PBEsol predicts that tetragonal PdAu3Zn4 [P4/mmm, #123] has a volume of 14.9 Å³/atom.